Simulation summary

| formula | symmetry | system | functional | result |
|---|---|---|---|---|
| PtNO2F6 | Cmmm | at 6 GPa | optPBE-vdW | N(E) within ~0.2 eV of E_F 0.654 states/eV per atom; spin polarization near the Fermi level -64.64 %; largest single-site spin moment (m_max) 0.436 Bohr magnetons |
| InGeTe | R-3m | - | r2SCAN+rVV10 | V/N 31.1 A^3/atom |